Compound, System, Method, Remark, Isotropic ²⁷Al hyperfine coupling a [MHz], Axial ²⁷Al hyperfine coupling b (A∥ = a + 2b) [MHz]
wurtzite AlN, "Ge_{Al}–Ca_{Al}, charge -1, spin 1/2, about C1 symmetry, nucleus: Al with 4 N at 1.88 to 1.90 Å, 5.15 Å from the atom with the most spin", r2SCAN on HSE06 geometries, this charge is never the stable one; the isotropic part lacks core polarization, 15.0, 0.54